Computed values

the cobalt scandium titanium oxide CoSc2TiO6 [R3] was studied in r2SCAN+U, where its phonon contribution to the Helmholtz free energy (T = 50 K) equals 68 meV atom⁻¹, its phonon contribution to the Helmholtz free energy (T = 100 K) equals 67 meV atom⁻¹, its phonon contribution to the Helmholtz free energy (T = 200 K) equals 60 meV atom⁻¹, its phonon contribution to the Helmholtz free energy (T = 298 K) equals 46 meV atom⁻¹, its phonon contribution to the Helmholtz free energy (T = 600 K) equals -33 meV atom⁻¹ and its phonon contribution to the Helmholtz free energy (T = 1000 K) equals -193 meV atom⁻¹.
Within r²SCAN, the calcium gallium nitride Ca3Ga2N4 [C2/m] is found to have a phonon contribution to the Helmholtz free energy (T = 50 K) of 60 meV atom⁻¹, a phonon contribution to the Helmholtz free energy (T = 100 K) of 59 meV atom⁻¹, a phonon contribution to the Helmholtz free energy (T = 200 K) of 50 meV atom⁻¹, a phonon contribution to the Helmholtz free energy (T = 298 K) of 33 meV atom⁻¹, a phonon contribution to the Helmholtz free energy (T = 600 K) of -55 meV atom⁻¹ and a phonon contribution to the Helmholtz free energy (T = 1000 K) of -229 meV atom⁻¹.
Within r²SCAN, laurite (ruthenium disulfide) is found to have a phonon contribution to the Helmholtz free energy (T = 50 K) of 57 meV atom⁻¹, a phonon contribution to the Helmholtz free energy (T = 100 K) of 56 meV atom⁻¹, a phonon contribution to the Helmholtz free energy (T = 200 K) of 49 meV atom⁻¹, a phonon contribution to the Helmholtz free energy (T = 298 K) of 33 meV atom⁻¹, a phonon contribution to the Helmholtz free energy (T = 600 K) of -54 meV atom⁻¹ and a phonon contribution to the Helmholtz free energy (T = 1000 K) of -225 meV atom⁻¹.
NiGa2S4 [C2] was studied in r²SCAN, where its phonon contribution to the Helmholtz free energy (T = 50 K) equals 42 meV atom⁻¹, its phonon contribution to the Helmholtz free energy (T = 100 K) equals 39 meV atom⁻¹, its phonon contribution to the Helmholtz free energy (T = 200 K) equals 24 meV atom⁻¹, its phonon contribution to the Helmholtz free energy (T = 298 K) equals 0.0 meV atom⁻¹, its phonon contribution to the Helmholtz free energy (T = 600 K) equals -116 meV atom⁻¹ and its phonon contribution to the Helmholtz free energy (T = 1000 K) equals -328 meV atom⁻¹.